Computed values

1. tetragonal Cd2HgSTe2 (I-4m2), Br_S defect, 1 of 5 replaced: r²SCAN lattice parameter a 4.565 angstrom, c-axis lattice parameter 18.86 angstrom, average nearest-neighbor distance at the 4-coordinate dopant site 2.996 angstrom, change in cell volume per atom 3.133 %
2. monoclinic Cu2AlS3 (Cc), Si_Al defect, 1 of 6 replaced: r²SCAN lattice parameter a 6.436 angstrom, cell parameter along the b axis 11.16 angstrom, c-axis lattice parameter 6.383 angstrom, average nearest-neighbor distance at the 4-coordinate dopant site 2.164 angstrom, change in cell volume per atom -0.518 %